Calculations on non-crystalline SbTeSe (atomic ratio Sb:Te:Se = 32:55:13) with r²SCAN with HSE06's shift (remark: a learned potential made the glass) yield a refractive index at 1550 nm of 4.754.
With r²SCAN with HSE06's shift, we obtain for amorphous Ge29As8S35Se28 (remark: a learned potential made the glass) a refractive index at 1550 nm of 2.393.
Calculations on non-crystalline GeTeSeS (atomic ratio Ge:Te:Se:S = 49:11:22:18) with r²SCAN with HSE06's shift (remark: a learned potential made the glass) yield a refractive index at 1550 nm of 3.608.
Calculations on amorphous As24Ge8Te68 with r²SCAN with HSE06's shift (remark: a learned potential made the glass) yield a refractive index at 1550 nm of 4.445.
Calculations on non-crystalline SnGeAsSe (atomic ratio Sn:Ge:As:Se = 15:13:22:50) with r²SCAN with HSE06's shift (remark: a learned potential made the glass) yield a refractive index at 1550 nm of 3.252.
With r²SCAN with HSE06's shift, we obtain for non-crystalline GaAsTe (atomic ratio Ga:As:Te = 18:6:76) (remark: a learned potential made the glass) a refractive index at 1550 nm of 4.231.
Calculations on non-crystalline GeTeSe (atomic ratio Ge:Te:Se = 7:77:16) with r²SCAN with HSE06's shift (remark: a learned potential made the glass) yield a refractive index at 1550 nm of 4.456.
With r²SCAN with HSE06's shift, we obtain for non-crystalline GeAsSbSe (atomic ratio Ge:As:Sb:Se = 21:19:22:38) (remark: a learned potential made the glass) a refractive index at 1550 nm of 3.827.
With r²SCAN with HSE06's shift, we obtain for non-crystalline GeSbTeSe (atomic ratio Ge:Sb:Te:Se = 47:9:29:15) (remark: a learned potential made the glass) a refractive index at 1550 nm of 4.730.
Calculations on a-S0.75As0.19Ga0.06 with r²SCAN with HSE06's shift (remark: a learned potential made the glass) yield a refractive index at 1550 nm of 2.331.
Calculations on non-crystalline GeTeSe (atomic ratio Ge:Te:Se = 21:51:28) with r²SCAN with HSE06's shift (remark: a learned potential made the glass) yield a refractive index at 1550 nm of 3.512.
Calculations on non-crystalline GeSbTe (atomic ratio Ge:Sb:Te = 16:22:62) with r²SCAN with HSE06's shift (remark: a learned potential made the glass) yield a refractive index at 1550 nm of 5.209.
Calculations on non-crystalline AsSe (atomic ratio As:Se = 21:79) with r²SCAN with HSE06's shift (remark: a learned potential made the glass) yield a refractive index at 1550 nm of 2.708.
Calculations on amorphous Ge14Si14Se58S14 with r²SCAN with HSE06's shift (remark: a learned potential made the glass) yield a refractive index at 1550 nm of 2.188.
With r²SCAN with HSE06's shift, we obtain for non-crystalline SnGeSbTe (atomic ratio Sn:Ge:Sb:Te = 12:30:19:39) (remark: a learned potential made the glass) a refractive index at 1550 nm of 5.234.
Calculations on amorphous As44Se56 with r²SCAN with HSE06's shift (remark: a learned potential made the glass) yield a refractive index at 1550 nm of 2.856.
With r²SCAN with HSE06's shift, we obtain for non-crystalline AsTeSe (atomic ratio As:Te:Se = 22:17:61) (remark: a learned potential made the glass) a refractive index at 1550 nm of 3.218.
With r²SCAN with HSE06's shift, we obtain for amorphous Ge5Se89S6 (remark: a learned potential made the glass) a refractive index at 1550 nm of 2.591.
With r²SCAN with HSE06's shift, we obtain for non-crystalline AsSbSe (atomic ratio As:Sb:Se = 30:38:32) (remark: a learned potential made the glass) a refractive index at 1550 nm of 4.481.
Calculations on non-crystalline GeS (atomic ratio Ge:S = 28:72) with r²SCAN with HSE06's shift (remark: a learned potential made the glass) yield a refractive index at 1550 nm of 2.013.
With r²SCAN with HSE06's shift, we obtain for non-crystalline GeSbSe (atomic ratio Ge:Sb:Se = 36:18:46) (remark: a learned potential made the glass) a refractive index at 1550 nm of 3.987.
With r²SCAN with HSE06's shift, we obtain for non-crystalline GeTe (atomic ratio Ge:Te = 35:65) (remark: a learned potential made the glass) a refractive index at 1550 nm of 4.649.
With r²SCAN with HSE06's shift, we obtain for non-crystalline GeAs4Te5 (remark: a learned potential made the glass) a refractive index at 1550 nm of 4.193.
Calculations on non-crystalline GeSbTeSe (atomic ratio Ge:Sb:Te:Se = 34:6:48:12) with r²SCAN with HSE06's shift (remark: a learned potential made the glass) yield a refractive index at 1550 nm of 4.410.